Simulation summary

Within PET-OMat-S (machine-learned potential), a Ni_Ag center in cubic LaYAgZn (space group #216) (1/8 substitution) is found to have a substitutional energy of -0.01 eV.